First-principles data

1. Ta3AlC2 MAX phase, dilute S impurity: r²SCAN heat of solution of S on Al's site 1.70 eV, heat of solution of S on Al's site at saturation 3.52 eV, change of volume by one atom of S on Al's site 1.1 Å³